At the r2SCAN+rVV10 level, the (103) surface of Y3Sb2Te (#71) shows an E_surf of 0.7 J m-2.
According to r²SCAN, AgAl8 (I4/mmm) has a density of 3.70 g/cc, an energy relative to competing phases of 35 meV per atom, a cohesive energy per atom of 3.49 eV/atom and a density of states at the Fermi energy of 0.32 per eV per atom.
At the Boltzmann equation in PET-MAD, on a structure that the potential relaxed and DFT didn't level, ordered Mg0.5Hg0.5Te (#160) (temperature: 300) shows a κC/(κP + κC) at 300 K (phonon BTE, ML potential) of 3.12 %, a τ_4ph⁻¹/τ_tot⁻¹ for heat-carrying phonons at T = 300 K (machine-learned potential, Boltzmann equation) of 28.9 %, a Λ50 at 300 K (phonon BTE, MLIP) of 63.1 nm, a lattice thermal conductivity along the a axis at 300 K from the Boltzmann transport equation with a machine learning interatomic potential of 2.59 W/(m·K), a κ_lat along the b axis at 300 K from the phonon Boltzmann equation with a machine-learned potential of 2.59 W/(m·K) and a c-axis lattice thermal conductivity at 300 K from the Boltzmann transport equation with a machine-learned potential of 2.04 W/(m·K).
At the r²SCAN level, indium aluminum fluoride (InAl2F9) (#150) shows a bulk modulus of 27 GPa.
According to r2SCAN+rVV10, the (110) surface of aluminium antimonide (#216) has an ionization potential (IP) of 5.1 eV. As measured, it has an ionisation energy of 5.15 eV (single crystal, (110) face, photoelectric threshold).
At the r²SCAN level, InAlN2 (Pna21) shows a calculated band gap of 2.0 eV. Experiment gives Al0.5In0.5N (alloy, wurtzite, P63mc) an optical gap of 2.56 eV (film, sputtered on sapphire, degenerate n-type 10^20-10^21 cm-3, Burstein-Moss shifted).
At the r2SCAN+rVV10 level, the (0001) surface of Sc2CBr2 (#166) shows an ionization potential (IP) of 5.8 eV.
According to Boltzmann equation in r2SCAN+U, Mn2VO5 (Pnma) (temperature: 300, grain: 50) has a mean relative phonon linewidth at 300 K (BTE, r2SCAN+U) of 3.42 % and a proportion of κ_lat due to intermode phonon tunnelling at 300 K (Boltzmann transport, r²SCAN+U) of 24.17 %.
At the r²SCAN level, copper beryllium gallium telluride (CuBe2GaTe4) (#121) shows an electronic contribution to the dielectric constant from r2SCAN of 8.68.
According to HSE, TiSi2O6 (#15) has a static relative permittivity of 8.
According to the Bethe-Salpeter equation for an X-ray absorption spectrum (on r2SCAN's bands), 2H-YCuO2 (#194) has a σ_abs at the first O K-edge XAS peak (BSE) of 1.91 Mb.
According to r2SCAN+rVV10, Sc5AsSe5 (C2/m) has an ωp,min over all directions of 2.97 eV, a maximum directional plasma frequency ωp,max of 3.73 eV, an a-axis plasma frequency of 2.99 eV, a plasma energy along the b direction of 3.73 eV, a plasma frequency along the c axis of 3.47 eV and a Fermi velocity (RMS average) of 5.45 10⁵ m/s.